First-principles data

tetragonal PbYO₂Cl (No. 107)
functional: r2SCAN
mean atomic volume: 20 Å^3/atom